Computed values

* isolated slab with 6 metal-atom layers built from bulk ferroelectric Pca21 ZrO2 in the (001) orientation, biaxially strained by -1.5%, positive and negative faces capped with OH⁻ and H⁺ respectively, 1 of each per 26 Å² cell, polar axis [001]: r²SCAN+rVV10 (remark: not checked against measurements) in-plane stress along the cell's 4.99 Å edge (of the equally strained bulk crystal, positive if tensile) -7.12 GPa, in-plane stress perpendicular to the cell's 4.99 Å edge (of the equally strained bulk crystal, positive if tensile) -7.45 GPa, in-plane shear stress magnitude along the cell's 4.99 Å edge (of the equally strained bulk crystal) 0.03 GPa, surface stress along the cell's 4.99 Å edge (positive if tensile) 2.72 N/m, surface stress perpendicular to the cell's 4.99 Å edge (positive if tensile) 0.10 N/m, magnitude of the shear surface stress along the cell's 4.99 Å edge 2.48 N/m
* a free-standing (110) film of 6 cation layers cut from tetragonal (P42/nmc) Hf0.5Zr0.5O2, indexed on a 3.6 × 3.6 × 5.2 Å cell, Hf and Zr in alternate planes, at -1.5% biaxial strain, bare: r²SCAN+rVV10 (remark: not checked against measurements) in-plane stress along the cell's 4.99 Å edge (of the equally strained bulk crystal, positive if tensile) -8.43 GPa, in-plane stress perpendicular to the cell's 4.99 Å edge (of the equally strained bulk crystal, positive if tensile) -6.26 GPa, in-plane shear stress magnitude along the cell's 4.99 Å edge (of the equally strained bulk crystal) 0.00 GPa